Task: estimate the r2SCAN result for In3O3N (R3m).
Answer: bulk modulus 154 GPa